DFT results

Crystal; Symmetry; Case; Functional; Remark; Result
tetragonal SRO; I4/mcm; indium dopant on a strontium site (In_Sr), 1 of 8 replaced; vdW-DF; -; "near-Fermi-level density of states (DOS, window half-width ≈ 0.4 eV) 0.565 states/eV per atom; spin polarisation near the Fermi level -21.97 %; total magnetization of the cell 12.97 Bohr magnetons; largest on-site spin moment 1.089 Bohr magnetons"
IrRh2W; Amm2; neutral rhodium-on-tungsten antisite (Rh_W) (site 1 of 2), periodic cell with 32 atoms; r2SCAN+SOC; -; near-Fermi-level density of states (DOS, window half-width ≈ 0.4 eV) 0.794 states/eV per atom
B4RuW; P-6m2; -; mBEEF; -; near-Fermi-level density of states (DOS, window half-width ≈ 0.4 eV) 0.295 states/eV per atom
AuBa2Sb; P4/mmm; neutral gold vacancy defect (Vac_Au), periodic cell with 32 atoms; r²SCAN; -; near-Fermi-level density of states (DOS, window half-width ≈ 0.4 eV) 0.334 states/eV per atom
L12 Ir3Ti; -; -; sX-LDA; -; near-Fermi-level density of states (DOS, window half-width ≈ 0.4 eV) 0.542 states/eV per atom
InN3Sc4; P6_3/mmc; -; r²SCAN; -; near-Fermi-level density of states (DOS, window half-width ≈ 0.4 eV) 0.248 states/eV per atom
BaCa3Ru4O12; Pm; -; GGA-PBEsol; -; "near-Fermi-level density of states (DOS, window half-width ≈ 0.4 eV) 0.599 states/eV per atom; spin polarisation near the Fermi level -11.82 %; energy relative to the composition-weighted average of CaRuO3 and BaRuO3 in their Pnma forms 27.52 meV/atom"
A15 IrNb3; -; lutetium dopant on a niobium site (Lu_Nb), 4.17% Lu doping; HISS; -; near-Fermi-level density of states (DOS, window half-width ≈ 0.4 eV) 0.377 states/eV per atom
Sc2Zn3Si; Fmmm; neutral Zn vacancy (site 2 of 2), 36-atom cell; r²SCAN; -; near-Fermi-level density of states (DOS, window half-width ≈ 0.4 eV) 0.504 states/eV per atom
Y6PtIn2; P-62m; Ge substituting for In, 1 in 6; GGA-PBEsol; -; near-Fermi-level density of states (DOS, window half-width ≈ 0.4 eV) 1.301 states/eV per atom
Pd2Se6Te; P-31m; -; optB86b-vdW; -; near-Fermi-level density of states (DOS, window half-width ≈ 0.4 eV) 0.486 states/eV per atom
MoRh3Al2; P4/mmm; -; GGA-PBEsol; -; near-Fermi-level density of states (DOS, window half-width ≈ 0.4 eV) 0.450 states/eV per atom
Co6Ni7Cu; P3m1; Ag substituting for Ni (site 6 of 7), 14.3% Ag; r²SCAN; -; "near-Fermi-level density of states (DOS, window half-width ≈ 0.4 eV) 0.879 states/eV per atom; spin polarisation near the Fermi level -69.66 %; largest on-site spin moment 2.058 Bohr magnetons"
GaRhRuTa; I-4m2; zinc dopant on a gallium site (Zn_Ga), 1 of 8 replaced; GGA-PBEsol; -; near-Fermi-level density of states (DOS, window half-width ≈ 0.4 eV) 0.331 states/eV per atom
Ir3Si; I4/mcm; -; GGA-PBEsol; -; near-Fermi-level density of states (DOS, window half-width ≈ 0.4 eV) 0.590 states/eV per atom
Cu7Pt4Rh; P-3m1; -; AM05; -; near-Fermi-level density of states (DOS, window half-width ≈ 0.4 eV) 0.569 states/eV per atom
As4NiPdSr2; Pm; cadmium dopant on a palladium site (Cd_Pd), 1 of 4 replaced; HSE; doubtful: the average over energy may be far from the value at the Fermi level itself, and can even change the other way; near-Fermi-level density of states (DOS, window half-width ≈ 0.4 eV) 0.312 states/eV per atom
BiMg3Pt12; P4/mmm; -; r2SCAN+D3(BJ)+SOC; -; near-Fermi-level density of states (DOS, window half-width ≈ 0.4 eV) 0.647 states/eV per atom
AsBiSc2Zr2; I4mm; neutral zirconium-on-scandium antisite (Zr_Sc) (9-fold site), periodic cell with 30 atoms; r²SCAN; -; near-Fermi-level density of states (DOS, window half-width ≈ 0.4 eV) 0.798 states/eV per atom
NbSSe3W; Pmn2_1; phosphorus dopant on a sulfur site (P_S), 1 of 4 replaced; r2SCAN+SOC; -; near-Fermi-level density of states (DOS, window half-width ≈ 0.4 eV) 0.399 states/eV per atom
C6Hf4TaV; P1; neutral hafnium vacancy defect (Va_Hf) (site 2 of 4), periodic cell with 36 atoms; GGA-PBEsol; -; near-Fermi-level density of states (DOS, window half-width ≈ 0.4 eV) 0.279 states/eV per atom
NiSbTi; F-43m; platinum dopant on a nickel site (Pt_Ni), 1 of 8 replaced; r²SCAN; -; near-Fermi-level density of states (DOS, window half-width ≈ 0.4 eV) 1.137 states/eV per atom
MoNbS8Sn2; Pmm2; -; rev-vdW-DF2; -; near-Fermi-level density of states (DOS, window half-width ≈ 0.4 eV) 0.477 states/eV per atom
Sc2Se; P-3m1; neutral selenium vacancy defect (Vac_Se), periodic cell with 27 atoms; HISS; -; near-Fermi-level density of states (DOS, window half-width ≈ 0.4 eV) 0.840 states/eV per atom
aluminum diboride; P6/mmm; -; optPBE-vdW; -; near-Fermi-level density of states (DOS, window half-width ≈ 0.4 eV) 0.126 states/eV per atom
CuTi6Zn; P4/mmm; palladium dopant on a copper site (Pd_Cu), 1 of 4 replaced; r2SCAN+SOC; -; near-Fermi-level density of states (DOS, window half-width ≈ 0.4 eV) 1.275 states/eV per atom
Al2C3HfTi4; R3m; niobium dopant on a hafnium site (Nb_Hf), 1 of 4 replaced; r²SCAN; -; near-Fermi-level density of states (DOS, window half-width ≈ 0.4 eV) 0.323 states/eV per atom
La3ScI4Br4; Cm; -; vdW-DF-C09; -; "near-Fermi-level density of states (DOS, window half-width ≈ 0.4 eV) 0.690 states/eV per atom; energy relative to the composition-weighted average of ScIBr and LaIBr in their P21/m forms 17.00 meV/atom"
AsCsNi; P-1; -; r2SCAN+rVV10; -; near-Fermi-level density of states (DOS, window half-width ≈ 0.4 eV) 0.577 states/eV per atom
Cu10I2Sn5Te13; P1; far configuration; HSE12s; doubtful: the average over energy may be far from the value at the Fermi level itself, and can even change the other way; near-Fermi-level density of states (DOS, window half-width ≈ 0.4 eV) 0.208 states/eV per atom
Al8CoSc2; P4/mmm; -; r²SCAN; -; near-Fermi-level density of states (DOS, window half-width ≈ 0.4 eV) 0.305 states/eV per atom
Y2Pd4InGe3; C222; Ta substituting for Y, 1 in 6; HISS; -; near-Fermi-level density of states (DOS, window half-width ≈ 0.4 eV) 0.397 states/eV per atom